- low quartz (silicon(IV) oxide), Hf–Mg complex (Hf_Si–Mg_Si), global-minimum configuration found for each charge state: hybrid DFT (HSE06) (remark: the pair may not be bound; not checked against measurements) change in defect formation energy at -1.5% volumetric strain under hydrostatic deformation, charge state -2, Fermi level at the VBM 114 meV, change in defect formation energy at +1.5% volumetric strain under hydrostatic deformation, charge state -2, Fermi level at the VBM -114 meV, change in defect formation energy at -2% biaxial strain in the (001) plane for charge state -2, with the Fermi level at the VBM 340 meV, change in defect formation energy at +2% biaxial strain in the (001) plane for charge state -2, with the Fermi level at the VBM -368 meV, ΔE_form (-1% strain, uniaxial stress ∥ [100], q = -2, EF at VBM, most stable orientation) 42 meV, ΔE_form (+1% strain, uniaxial stress ∥ [100], q = -2, EF at VBM, most stable orientation) -148 meV
- AlN(101̄0) with one OH on each surface Al atom and one H on each surface N atom, W atom (in F6W; bonded to 6 F, and to O of the surface) of reacted WF6 (turned into F6OW (with O from the slab, on Al)), surface coverage 1.08 nm⁻²: r2SCAN ΔSCF on r2SCAN+rVV10 geometries (remark: not checked against measurements; the surface is metastable, as it has a lower form; other products may be lower; less sure, as electrons probably drifted into a level that the hole pulls down; less sure for a transition metal in a compound) W 4f7/2 binding energy shift relative to W bonded to 6 F in gas-phase WF₆ -3.69 eV, final-state contribution to the W 4f7/2 core-level shift relative to W bonded to 6 F in gas-phase WF₆ -1.56 eV
- a-GaZnO (Ga:Zn = 1:2), O atom (bonded to 1 Ga and 3 Zn; 3.34 Å from the defect) at an O vacancy holding one H (charge -1; as H on metal; the missing O was bonded to 3 Ga; nearest metals Ga at 1.5 Å, Ga at 1.9 Å, Ga at 2.0 Å, Zn at 2.5 Å and Zn at 3.4 Å): HSE06 on r2SCAN geometries (remark: such values missed their lab check; a learned potential made the glass; it may ionize in a larger cell; metals trap two of the electrons, and in HSE06 such forms are almost never as stable as charge +1) NQCC C_Q for ¹⁷O 3.12 MHz
- diamond cubic Si (Fd-3m), Zn on Si's site next to interstitial Cr, charge -1, spin 5/2, about C3v symmetry, nucleus: Si with 4 Si at 2.36 to 2.41 Å and 1 Cr at 2.77 Å, 2.77 Å from the atom with the most spin, mean of 3 alike: r2SCAN on HSE06 geometries (remark: the isotropic part lacks core polarization) ²⁹Si Fermi contact term 3.25 MHz, anisotropic ²⁹Si hyperfine constant b (A∥ = a + 2b) -1.43 MHz
- adsorbate-free Ta(110), reaction SiCl4 → SiCl3* + Cl* (dissociative adsorption), surface supercell of 1.23 nm²: r2SCAN+rVV10 Bader net atomic charge on the reacting Ta atom, transition state -0.01 e, Bader net atomic charge on the reacting Si atom, transition state 2.72 e, Bader net atomic charge on the reacting Cl atom, transition state -0.85 e
- wurtzite GaN (P63mc), Ca on Ga's site next to Cd on Ga's site, charge +1, spin 3/2, about C1 symmetry, nucleus: Ga with 4 N at 1.92 to 1.96 Å, 1.96 Å from the atom with the most spin, the lower in isotropic coupling's size of 2 such: PBEsol on HSE06 geometries (remark: a state with opposed spins is lower; the ground state is unsure; the isotropic part lacks core polarization) A_iso(⁶⁹Ga) -17.4 MHz, ⁶⁹Ga anisotropic hyperfine parameter b (A∥ = a + 2b) 0.59 MHz
- monoclinic HfO2 (P21/c), Ti on Hf's site next to interstitial Li, net spin 1 μB at charge +2 and 0 μB at charge +1: DD-r2SCAN (remark: the same atoms are lower as another defect; the host itself traps this carrier about as well) E(2+/+) - E_VBM 0.74 eV, E_CBM - E(2+/+) 5.84 eV
- GaP (gallium monophosphide), Cl atom occupying a P lattice site, spin magnetic moments of 1 and 0 μB in charge states +1 and 0, respectively: DFT (r2SCAN) (remark: one charge is never the lowest (negative U); such values missed their lab check) relaxation energy in charge state 0, from the equilibrium geometry of charge state +1 0.41 eV
- the reaction CHCHCCCH* → C2H2* + CHCC* on Co/Si-terminated CoSi2(110): harmonic transition-state theory on RPBE//rev-vdW-DF2 log10 of the reverse rate constant in s⁻¹ at 300 °C, per site at unit coverages 1.4
- β-gallium sesquioxide, S–vacancy complex (S_O–V_O), 3-fold Ga-coordinated O site (mean distance 1.91 Å) and 4-fold Ga-coordinated O site (mean distance 2.01 Å), total magnetic moment 1 μB for q = +3 and 0 μB for q = +2: DD-r2SCAN (remark: one charge is never the lowest (negative U); the same atoms are lower as another defect; the pair isn't bound at some charges) E(3+/2+) - E_VBM 1.05 eV, E_CBM - E(3+/2+) 4.50 eV
- In-Ga-Zn oxide (amorphous, 4:1:1 metal atomic ratio), O atom (neighbours In at 2.09 Å (which has 4 O), In at 2.14 Å (5 O), In at 2.19 Å (5 O), In at 2.29 Å (6 O); 2.28 Å from the defect) at an O vacancy (charge +2; the missing O was bonded to 4 In; nearest metals In at 2.2 Å, In at 2.4 Å, In at 2.5 Å, In at 2.7 Å and In at 3.6 Å): r2SCAN with half a core hole (remark: such values missed their lab check; a learned potential made the glass) oxygen K-edge absorption threshold shift ΔE relative to the same atom in the absence of the defect -0.15 eV, centre-of-gravity shift of the O K-edge absorption spectrum with respect to the same atom in the defect-free cell -0.14 eV
- a-InGaO (In:Ga = 1:2), O atom (bonded to 3 Ga; 2.77 Å from the defect) at interstitial H (charge +1; as a hydroxyl; nearest metals Ga at 2.2 Å, Ga at 2.4 Å, Ga at 2.5 Å, In at 2.9 Å and Ga at 3.3 Å): HSE06 on r2SCAN geometries (remark: such values missed their lab check; a learned potential made the glass) NQCC C_Q for ¹⁷O 6.85 MHz
- a-InGaO (In:Ga = 1:5), O atom (bonded to 2 In and 1 Ga; 2.96 Å from the defect) at an O vacancy (charge +2; the missing O was bonded to 3 Ga; nearest metals Ga at 2.1 Å, Ga at 2.5 Å, Ga at 2.8 Å, Ga at 3.1 Å and Ga at 3.2 Å): HSE06 on r2SCAN geometries (remark: such values missed their lab check; a learned potential made the glass; the sign means little, as η is near 1) NQCC C_Q for ¹⁷O 4.69 MHz
- grain-boundary F in fcc Cu (Σ27 symmetric tilt, (115) plane, [11̄0] axis), solute coverage of one atom per 1.00 nm²: DFT (PBEsol) (remark: only its sign in r2SCAN was checked against measurements) Rice-Wang change in work of separation per solute atom, solute left in its as-cleaved position (negative if embrittling) -1.76 eV
- wet-etch step in which HF in water breaks the Si-N bond of the SiCN cluster model SiF₃-NHCH₃, 3 additional explicit waters, etchant concentration 1 mol/L, associative mechanism, alternative to the lowest-energy path located: LC-ωPBE-D3(BJ)/SMD//B3LYP-D4 (remark: this method missed its lab check; rough, as a constrained structure stands in for a saddle; ωB97M-V's Si-N barriers are far below those from measured etch rates) ΔG‡ at 25 °C (maximum rise in G from the reactants or any prior minimum) 81.1 kJ mol⁻¹
- H-decorated •Ge≡Ge_3 center in the near-interface region of a GeO₂/Ge(001) stack, 1.4 Å deep in Ge, measured from interface 2: DFT (r2SCAN) (remark: one site in one model; shallow levels aren't counted; a lower structure may be missing) charge state stable for all Fermi levels in the Ge band gap 0.00 e
- hydroxylated α-Al₂O₃(0001) (5.1 nm⁻² terminal OH, 5.1 nm⁻² bridging OH), etch step *Al + *OH + HBr(g) → *Al-Br + H2O(g) (HBr turning OH into H2O), in-plane cell area of 1.37 nm²: r2SCAN+rVV10 (remark: other bonds change too; the saddle covers only a later part of the step) zero-point correction to the activation barrier (from the start of the path) 0.02 eV, ZPE correction to ETS (referenced to the separated reactants) 0.17 eV
- bixbyite In2O3 (Ia-3), interstitial F, charge 0, C1 symmetry, atom: the defect's F, with 3 In and 3 O as neighbours: DFT (r2SCAN) Einstein wavenumber ν̃_E in the stiffest direction with the remaining atoms held fixed 482 cm⁻¹, single-atom vibrational frequency along the axis of intermediate stiffness with all other atoms frozen 275 cm⁻¹, lowest principal Einstein frequency of the atom with the rest of the lattice held fixed 168 cm⁻¹
- Ti5Si3 (P63/mcm), Si on Ti's site paired with one Ti vacancy: DFT (r2SCAN) (remark: not checked against measurements; a lower path may exist; uses lower magnetic states in which it wasn't relaxed; the path runs obliquely to this direction) migration volume along c 1.0 Å^3, modulus of the saddle-point imaginary phonon frequency for c-axis migration 4.9 THz
- Gd-doped antipolar orthorhombic Pbca HfO₂ with 12.5% Gd on the cation sites and 3.12% charge-compensating O vacancies on the O sites, polar-phase (111) in-plane lattice, ε∥ = +2%, this phase in its lowest-energy epitaxial orientation, single quasirandom Hf₂₈Gd₄O₆₂ supercell: DFT (r2SCAN) (remark: not checked against measurements) total energy difference with respect to the Pca2_1 ferroelectric film -8.1 meV per formula unit
- gas-phase dissociation MnCp(CO)(CNMe)⁻ → MnCp(CNMe)⁻ + CO, CNMe: methyl isocyanide: ωB97M-V//ωB97X-D3(BJ) (remark: not checked against measurements; far from the other functionals; spin-contaminated) ΔE_diss(0 K) 1.18 eV
- ordered Hf₀.₅Zr₀.₅O₂ (P1̄), Ta at an interstitial site, ordered alloy: G0W0@r2SCAN + r2SCAN relaxation energies (remark: a lower state may be missing; spin-orbit coupling matters here, and is left out; less sure for a partly filled d or f shell; the host's gap may be too narrow; not converged with the cell's size; not checked against measurements) E(0/−) - E_VBM 4.96 eV
- Ag (metallic silver) (Fm3̄m), shear plane (111), shear direction [1̄1̄2], remaining stresses zero: DFT (r2SCAN) length of the most stretched Ag–Ag bond at 0% shear strain 2.903 Å, length of the most stretched Ag–Ag bond at 1.4% shear strain 2.912 Å, length of the most stretched Ag–Ag bond at 3.5% shear strain 2.927 Å, length of the most stretched Ag–Ag bond at 7% shear strain 2.958 Å, length of the most stretched Ag–Ag bond at 10.5% shear strain 2.996 Å
- the gas-phase silylation MoHCp(CO)3 + SiH4 → MoH(SiH3)(CO)3 + CpH: PW6B95-D3(BJ)//ωB97X-D3(BJ) (remark: not checked against measurements; a species has a lower, rearranged form; an atom bridges the metal and another atom in the product) enthalpy change of the reaction at 298 K 240.6 kJ mol⁻¹